Pt4CuGa in C2/m, (100) surface, 16.5 Å film
functional: GGA-PBEsol
surface energy: 1.98 J/m2

AlCo5Ga4(110) surface in P4/mmm, no. 123, film thickness 8.0 Å
functional: DFT-LDA
remark: doubtful: it includes the strain energy of another functional's geometry
surface energy: 2.14 J/m2

HfSe(100) surface in I41md, no. 109, film thickness 10.6 Å
functional: DFT-LDA
remark: doubtful: it includes the strain energy of another functional's geometry
surface energy: 1.72 J/m2

Co2Ni3Pt(0001) surface in R-3m, no. 166, film thickness 6.2 Å
functional: PET-OMat-S (machine-learned potential)
surface energy: 1.62 J/m2

AlCu2InS4(100) surface in I-42m, no. 121, film thickness 5.4 Å
functional: r²SCAN
surface energy: 0.86 J/m2

AlCrFe2(110) surface in P4/mmm, no. 123, film thickness 7.8 Å
functional: rev-vdW-DF2
remark: doubtful: it includes the strain energy of another functional's geometry
surface energy: 2.69 J/m2

Mg6Sn5Bi in Immm, (001) surface, 7.2 Å film
functional: r²SCAN
surface energy: 0.51 J/m2

NbV5(10-10) surface in P-3m1, no. 164, film thickness 14.8 Å
functional: AM05
remark: doubtful: it includes the strain energy of another functional's geometry
surface energy: 3.04 J/m2

C2HfN2Ti3(11-20) surface in R3m, no. 160, film thickness 4.6 Å
functional: HSE
remark: doubtful: it includes the strain energy of another functional's geometry
surface energy: 3.53 J/m2

BiLaO2Se(010) surface in P21/m, no. 11, film thickness 6.1 Å
functional: SevenNet-l3i5 (machine-learned potential)
surface energy: 0.59 J/m2

CrV5W4(110) surface in P4/mmm, no. 123, film thickness 8.5 Å
functional: HSE12s
remark: doubtful: it includes the strain energy of another functional's geometry
surface energy: 3.29 J/m2

Al2CuNi2(11-20) surface in R3m, no. 160, film thickness 5.3 Å
functional: EAM (force field)
surface energy: 1.49 J/m2

Ga4Ir2Sr3(010) surface in C2/m, no. 12, film thickness 4.5 Å
functional: HSE
remark: doubtful: it includes the strain energy of another functional's geometry
surface energy: 0.76 J/m2

Sc5Si3(101) surface in I4/mcm, no. 140, film thickness 11.9 Å
functional: r²SCAN
surface energy: 1.36 J/m2

BaCaLi2P2(11-20) surface in P-3m1, no. 164, film thickness 6.6 Å
functional: PET-MAD-S 1.6+D3(BJ) (machine-learned potential)
surface energy: 1.00 J/m2

alpha-lithium iridate(010) surface in C2/m, no. 12, film thickness 8.4 Å
functional: DFT-LDA
remark: doubtful: it includes the strain energy of another functional's geometry
surface energy: 3.21 J/m2

CrN3Zr2(010) surface in Immm, no. 71, film thickness 9.0 Å
functional: HISS
remark: doubtful: it includes the strain energy of another functional's geometry
surface energy: 1.23 J/m2

RuTa2(001) surface in I4/mmm, no. 139, film thickness 19.3 Å
functional: PET-MAD-S 1.6 (machine-learned potential)
surface energy: 4.00 J/m2

paramontroseite vanadium(IV) oxide(100) surface, film thickness 9.3 Å
functional: HSE
remark: doubtful: it includes the strain energy of another functional's geometry
surface energy: 0.57 J/m2

CuRu(11-20) surface in P-6m2, no. 187, film thickness 5.2 Å
functional: r²SCAN
surface energy: 2.26 J/m2

AlAuHf(11-20) surface in P-6m2, no. 187, film thickness 8.8 Å
functional: PET-OMat-S (machine-learned potential)
surface energy: 1.57 J/m2

V2MoO6 in P42/mnm, (001) surface, 8.2 Å film
functional: MACE-MPA-0 (machine-learned potential)
surface energy: 1.12 J/m2

CuSi3Y(110) surface in P2/m, no. 10, film thickness 8.4 Å
functional: r²SCAN
surface energy: 1.01 J/m2

KNaZnO2 in C2/c, (001) surface, 4.4 Å film
functional: r²SCAN
surface energy: 0.52 J/m2